DFT results

At the DFT (PBEsol) level, a neutral Hf monovacancy (site 3 of 3) in TiHf (Cm) (36-atom cell, Hf-rich) shows a formation energy of 2.25 eV.